Calculated properties

crystal; system; method; remark; result
In(CH3)3/Ru(0001) (clean surface); coverage 0.99 per nm², reacted: split into InCH3 (on Ru) and 2 × CH3 (on Ru), 2 In-C bonds opened; r2SCAN+rVV10; -; dispersion component of the adsorption energy from the nonlocal correlation functional -0.72 eV
TiO2 with a rutile-type crystal structure; (001) film clamped to the lattice of IrO2, space group P42/mnm, the ideal rutile cell's axes a ≤ b, single domain at 0 K and fixed strain; PBEsol; "the same calculation in r2SCAN+rVV10 missed its lab check; undoped rutile TiO2 comes out much too soft"; "Tr(ε_static)/3 269; total (electronic + ionic) out-of-plane dielectric constant 395; ε_s along a 205; static dielectric constant along b 205; c-axis static dielectric constant 395"